Computed values

Q: What does rVV10 give for monoclinic SOI₂ [P2₁/m, #11]?
A: The atomic volume is 29.8 Å^3/atom.

Task: estimate the r²SCAN+D3(BJ)-ATM result for rhombohedral CsClF₆ [R3̄, #148] (remark: without LO-TO splitting).
Answer: maximum zone-center phonon frequency (no LO-TO splitting) 578 1/cm

Q: What does HISS give for tetragonal B₄P₂BiSb [P4̄m2, #115] (remark: doubtful)?
A: The electron band mass is 0.28 mₑ.

Task: estimate the DFT (r2SCAN) result for Mn5SbAs4 [Immm].
Answer: E_f -0.35 eV atom⁻¹

Task: estimate the PET-OMat-S (machine-learned potential) result for TiNi4Au [F-43m].
Answer: bulk modulus K 185 GPa

Q: What does PET-OMat-S (machine-learned potential) give for orthorhombic Al₄NAs₃ [Pmm2, #25] (remark: without LO-TO splitting)?
A: The maximum zone-center phonon frequency (no LO-TO splitting) is 604 1/cm.

Task: estimate the DFT (PBEsol) result for TiNbGe2Si2 [F222].
Answer: bulk modulus K 155 GPa

Q: What does optPBE-vdW give for monoclinic MgCu₂Al [C2/m, #12]?
A: The atomic volume is 14.4 Å^3/atom.

Task: estimate the PET-OMat-S (machine-learned potential) result for tetragonal CdAs₂ [I4₁22, #98] (remark: without LO-TO splitting).
Answer: maximum zone-center phonon frequency (no LO-TO splitting) 242 1/cm

Q: What does DFT (PBEsol) give for La2Sc2Si2N [I4/mmm]?
A: The frequency of the lowest Γ-point optical mode (negative values denote imaginary frequencies) is 92.04 1/cm, the phonon contribution to the basal-plane electrical resistivity at 300 K is 104.3 micro-ohm cm, the phonon-limited resistivity along the c axis at 300 K is 97.93 micro-ohm cm, the total EPC strength λ is 0.404 and the electron mean free path at 300 K is 2.272 nm.

Task: estimate the DFT (LDA) result for orthorhombic AlBN₂ [Pmn2₁, #31].
Answer: calculated minimum direct energy gap 4.575 eV

Task: estimate the DFT (r2SCAN) result for rhombohedral Pb₃Sn₂Se₄Te [R3m, #160].
Answer: electron band mass 0.17 mₑ

Q: What does DFT (r2SCAN) give for tetragonal GaAlPSb [P4̄m2, #115]?
A: The E_f is -0.36 eV atom⁻¹.

Q: What does DFT (r2SCAN) give for tetragonal Rb₅AgSOTe [P4mm, #99]?
A: The frequency of the lowest Γ-point optical mode (negative values denote imaginary frequencies) is 32.74 1/cm, the ⟨ε∞⟩ is 3.084 and the direction-averaged n(0) is 1.756.

Q: What does DFT (PBEsol) give for SnSi2Ge2 [Cm] (at 0.5 GPa)?
A: The atomic volume is 23.5 Å^3/atom.

Task: estimate the DFT (PBEsol) result for orthorhombic La₃Bi₂Te [Immm, #71].
Answer: bulk modulus K 56 GPa

Q: What does hybrid DFT (HSE06) give for orthorhombic Rb₃Br₂Cl [Cmcm, #63] (cell parameters taken from Cs₃Br₂Cl)?
A: The calculated electronic band gap is 5.15 eV.

Q: What does DFT (PBEsol) give for monoclinic Ba₂Sc₂O₅ [C2/m, #12] (remark: without LO-TO splitting)?
A: The maximum zone-center phonon frequency (no LO-TO splitting) is 606 1/cm.

Task: estimate the DFT (r2SCAN) result for monoclinic Na₂H₂ClF₃ [Pm, #6] (biaxially strained by +4.5% in the (001) plane, cell otherwise fixed).
Answer: E_strained − E_unstrained 8.467 meV atom⁻¹ and average in-plane stress (σxx + σyy)/2 (tensile > 0) 1.929 GPa

Task: estimate the SCAN+rVV10 result for tetragonal Mg₂SnGeAs₄ [I4̄, #82].
Answer: E_f -0.33 eV atom⁻¹

Task: estimate the hybrid DFT (HSE06) result for orthorhombic Sc₂HfC₂ [Immm, #71].
Answer: D(E) averaged from about 0.2 eV below to about 0.2 eV above EF 0.188 states/eV per atom, Hill shear modulus 112.2 GPa, Young's modulus E in the Hill approximation 266.9 GPa, Poisson's ratio (Voigt–Reuss–Hill average) 0.189, longitudinal acoustic velocity (polycrystalline average) 6.792 km s⁻¹ and S-wave velocity of the polycrystalline material 4.205 km s⁻¹

Q: What does rMGGAC give for tetragonal Pb₂GaNbO₆ [I4/m, #87]?
A: The calculated electronic band gap is 3.01 eV.

Task: estimate the DFT (LDA) result for monoclinic HfZr₂Ti₃Al₆ [C2/m, #12] (remark: doubtful: it includes the strain energy of another functional's geometry).
Answer: HfTiAl₂–ZrTiAl₂ mixing energy (P4/mmm endmembers as reference) 0.150 meV atom⁻¹

Task: estimate the DFT (r2SCAN) result for tetragonal CuIn₂AsS₂ [I4̄m2, #119].
Answer: atomic volume 23.5 Å^3/atom

Task: estimate the DFT (r2SCAN) result for A15 Cr₃Ge ((001) in-plane biaxial strain of -2%).
Answer: atomic volume 11.4 Å^3/atom

Task: estimate the DFT (PBEsol) result for KSrZr2O6 [P4/mmm].
Answer: atomic volume 14.3 Å^3/atom

Q: What does SCAN0 give for orthorhombic Mg₂ZrO₄ [Pbam, #55] (cell parameters taken from Mg₂TiO₄)?
A: The calculated electronic band gap is 6.50 eV.

Q: What does r²SCAN+D3(BJ) give for monoclinic HfZr₂SeS₅ [Cm, #8] (remark: doubtful)?
A: The electron band mass is 0.65 mₑ.

Task: estimate the DFT (PBEsol) result for tetragonal AgPt [P4/nmm, #129] ((4+4) SL).
Answer: D(E) averaged from about 0.4 eV below to about 0.4 eV above EF 0.796 states/eV per atom

Experiment gives unstrained MoAs2 (C2/m) a band gap of 0 eV (a metal, no gap).
Q: What does DFT (r2SCAN) give for monoclinic MoAs₂ [C2/m, #12] (applied [001]–[010] shear of +2.25%)?
A: The calculated electronic band gap is 0.00 eV.

Task: estimate the DFT (r2SCAN) result for tetragonal ScTiCuGa [P4mm, #99].
Answer: ρ 5.762 g/cm^3, average nearest-neighbor distance 2.706 angstrom, lattice parameter along the a axis 3.135 angstrom, c-axis lattice parameter 6.628 angstrom and mean bond length between the Cu site and its 12 nearest neighbours 2.853 angstrom

Q: What does DFT (PBEsol) give for orthorhombic Ti₃Mo₅ [Amm2, #38]?
A: The D(E) averaged from about 0.2 eV below to about 0.2 eV above EF is 1.110 states/eV per atom, the Hill shear modulus is 55.54 GPa, the Young's modulus E in the Hill approximation is 152.8 GPa, the Poisson's ratio (Voigt–Reuss–Hill average) is 0.376, the longitudinal acoustic velocity (polycrystalline average) is 5.758 km s⁻¹ and the S-wave velocity of the polycrystalline material is 2.571 km s⁻¹.